First-principles data

Formula & Symmetry & System & expt. & Theory & Remark & Electron work function [eV] \\
\hline
Sc5As4Se & I4/m & (110) surface, 6.0 Å film & - & r2SCAN meta-GGA & - & 3.79 \\
nickel monosilicide & - & (001)-oriented slab, thickness of about 8 Å, with substitution of the outermost Ni by Pt & - & DFT (PBEsol) & - & 4.76 \\
Cu$_2$SnP$_2$ (10$\bar{1}$1) & P$\bar{3}$m1, trigonal & film 5.9 angstroms in thickness & - & HSE06 hybrid DFT & - & 4.87 \\
Ba2CaAu & R3m & (11-20) surface, 8.9 Å film & - & HISS & - & 2.36 \\
Ni$_8$ZnSi$_2$ (0 0 1) & Immm, orthorhombic & film 5.3 angstroms in thickness & - & r2SCAN meta-GGA & - & 4.86 \\
HfMoSn$_2$Se$_8$ & - & Ga$_{\mathrm{Sn}}$ in a sheet, on 1 of 6 sublattice sites & - & MS1 & doubtful: the cells may differ in a second way, such as a distortion that only some of them made, so their differences needn't come from the stated change & 5.59 \\
Nb$_2$VAu$_2$ (0 0 1) & I4/mmm, tetragonal & film 22.8 angstroms in thickness & - & DFT (PBEsol) & - & 4.91 \\
Hf$_5$TaC$_6$ & - & (010)-oriented slab, thickness ≈ 15 Å, indexed as {110} in the underlying cubic cell & - & HSE06 hybrid DFT & - & 3.31 \\
BaPdAg$_2$Ga$_4$ (10$\bar{1}$0) & R$\bar{3}$m, rhombohedral & film 6.3 angstroms in thickness & - & DFT-LDA & - & 3.67 \\
La$_3$PtTe$_2$ (1 0 0) & I4/mmm, tetragonal & film 6.7 angstroms in thickness & - & rev-vdW-DF2 & - & 3.22 \\
Pu$_2$Pt$_2$In (1 0 0) & P4/mbm, tetragonal & film 11.3 angstroms in thickness & - & optB86b-vdW & not the ground state & 3.39 \\
Ti$_3$InAl$_2$ (1 1 0) & P4/mmm, tetragonal & film 8.1 angstroms in thickness & - & r2SCAN+SOC & - & 4.11 \\
TaRuFeAl (1 1 0) & F$\bar{4}$3m, cubic & film 17.0 angstroms in thickness & - & r2SCAN meta-GGA & doubtful: the cells may be in different spin or electronic states, so their differences needn't come from the stated change & 4.61 \\
HfPt$_2$ (0 0 1) & I4/mmm, tetragonal & film 13.0 angstroms in thickness & - & DFT (PBEsol) & - & 4.91 \\
OsTlOCl$_4$ & C2/m, monoclinic & two-dimensional (2D) nanosheet, 1 monolayer & - & rVV10 & - & 6.62 \\
PdAgF4 & P21/c & (001) surface, 5.6 Å film & - & r2SCAN+SOC & - & 7.15 \\
LaHf$_2$Ir$_2$ (1 0 0) & I4/mmm, tetragonal & film 4.5 angstroms in thickness & - & r2SCAN meta-GGA & - & 3.53 \\
Ni$_3$GeSi$_2$ & - & (001)-oriented slab, film thickness ca. 8 Å, Miller indices {101} referred to the underlying tetragonal lattice & - & DFT (PBEsol) & - & 4.71 \\
SrMg$_4$ (1 0 1) & I4/m, tetragonal & film 12.8 angstroms in thickness & - & vdW-DF-cx & - & 2.78 \\
Ta$_4$Mo & - & (001)-oriented slab, slab thickness ca. 8 Å, Miller indices {100} in the underlying cubic lattice, Zr substitution at the outermost Ta positions & - & DFT (PBEsol) & doubtful & 3.69 \\
Pt2Pd3Zn2 & C2/m & (100) surface, 4.4 Å film & - & mBEEF & - & 4.84 \\
Nb$_3$TiC$_2$Ge$_2$ (11$\bar{2}$0) & P3m1, trigonal & film 6.3 angstroms in thickness & - & HSE06 hybrid DFT & - & 4.01 \\
Ni6GaAl5 & Cmmm & (010) surface, 18.3 Å film & - & r2SCAN meta-GGA & - & 4.82 \\
wolframite-type FeMoO4 & P2/c & (001) surface, 9.8 Å film & - & r2SCAN meta-GGA & - & 5.69 \\
YSc$_2$S$_3$ (10$\bar{1}$0) & P$\bar{3}$m1, trigonal & film 9.6 angstroms in thickness & - & HSEsol+SOC & - & 3.70 \\
WMo₂ReSe₈ & Pm, No. 6 & 2D slab, 3 monolayers & - & rVV10 & - & 4.01 \\
Nb$_5$Pd$_4$Au (1 0 1) & P4/mmm, tetragonal & film 11.1 angstroms in thickness & - & r2SCAN+D3(BJ) & - & 4.20 \\
Ca$_3$CuIn$_3$Si$_2$ (10$\bar{1}$0) & P$\bar{6}$2m, hexagonal & film 18.7 angstroms in thickness & - & DFT-LDA & - & 3.27 \\
CuGe & P63/mmc & (11-20) surface, 11.3 Å film & - & HSEsol+SOC & - & 4.67 \\
dimolybdenum carbide (0 1 0) & Pnnm, orthorhombic & film 7.8 angstroms in thickness & Mo2C (phase not stated): work function = 4.74 eV & r2SCAN meta-GGA & - & 3.71 \\
Mo$_2$VSe$_5$Te & - & two-dimensional (2D) nanosheet & - & DFT (PBEsol) & doubtful & 5.38 \\
MoPd5 & - & (10-10) film, about 8 Å thick ({11-20} on the underlying hexagonal axes), with Ag for the outermost Pd & - & WC & - & 4.33 \\